formula & symmetry & system & functional & computed electronic band gap [eV] \\
\hline
ordered Sc0.5Al0.5N & - & (001) surface slab, roughly 8 Å in thickness, a {100} face of the cubic parent, outermost scandium substituted with yttrium & optB86b-vdW & 0.00 \\
Ba2PtAuAl4 & - & (010) surface slab, slab thickness of about 8 Å, indexed in the ordered cell, Al atoms nearest the surface replaced with Ga & HSE06 hybrid DFT & 0.00 \\
MnFe6Al5 & Cmmm & (010) surface plane, film thickness 6.0 Å & PBEsol+DMFT & 0.00 \\
Ba3Ga2Si4 & C2/m & (001) surface plane, film thickness 8.8 Å & DFT-LDA & 0.00 \\